Computed values

Task: estimate the r2SCAN result for Ba3Ta4O12 [#229].
Answer: density 8.33 g/cm3, decomposition energy (negative if stable) 26 meV atom⁻¹, atomization energy per atom 7.00 eV/atom and DOS at EF 0.18 per eV per atom

Q: What does r2SCAN give for Zr2Ni7 [#12]?
A: The density is 8.66 g/cm3, the decomposition energy (negative if stable) is -6 meV atom⁻¹, the atomization energy per atom is 5.29 eV/atom and the DOS at EF is 0.791 per eV per atom.

Task: estimate the r2SCAN+rVV10 result for C40 VSi2 [P6422].
Answer: density 4.77 g/cm3, decomposition energy (negative if stable) -133 meV atom⁻¹, atomization energy per atom 5.35 eV/atom and DOS at EF 0.53 per eV per atom
Measurements on it find a density of 4.7 g/cm³ (hexagonal).

Q: What does r2SCAN+U give for Li4Ni3Sn5O16 [#1]?
A: The density is 5.73 g/cm3 and the decomposition energy (negative if stable) is 19 meV atom⁻¹.

Q: What does r2SCAN give for Mg2SnF6 [#162]?
A: The density is 3.83 g/cm3, the decomposition energy (negative if stable) is 66 meV atom⁻¹ and the atomization energy per atom is 4.62 eV/atom.

Task: estimate the r2SCAN+rVV10 result for skutterudite Ge3Ir2S3.
Answer: density 8.09 g/cm3, decomposition energy (negative if stable) -100 meV atom⁻¹ and atomization energy per atom 5.17 eV/atom
In experiments on IrGe1.5S1.5 (alloy, skutterudite-type, ordered anions, R-3), the density is 8.12 g/cm³ (298 K, X-ray density).

Q: What does r2SCAN give for LiTaO2 [P63/mmc]?
A: The density is 9.64 g/cm3, the decomposition energy (negative if stable) is -28 meV atom⁻¹ and the atomization energy per atom is 6.36 eV/atom.

Task: estimate the r2SCAN result for NbNiAs2 [#62].
Answer: density 8.11 g/cm3, decomposition energy (negative if stable) 1 meV atom⁻¹, atomization energy per atom 4.74 eV/atom and DOS at EF 0.38 per eV per atom

Task: estimate the r2SCAN+rVV10 result for Li2AgF3 [#164].
Answer: density 5.07 g/cm3, decomposition energy (negative if stable) 22 meV atom⁻¹ and atomization energy per atom 4.01 eV/atom

Q: What does r2SCAN give for Na3OI [Pm-3m]?
A: The density is 3.46 g/cm3, the decomposition energy (negative if stable) is -1 meV atom⁻¹ and the atomization energy per atom is 2.89 eV/atom.

Q: What does r2SCAN give for Ti5ZnGa3 [#193]?
A: The density is 6.01 g/cm3, the decomposition energy (negative if stable) is 15 meV atom⁻¹, the atomization energy per atom is 4.17 eV/atom and the DOS at EF is 0.66 per eV per atom.

Task: estimate the r2SCAN+rVV10 result for Tb5ThAs6 [#12].
Answer: density 8.19 g/cm3, decomposition energy (negative if stable) -8 meV atom⁻¹ and DOS at EF 0.17 per eV per atom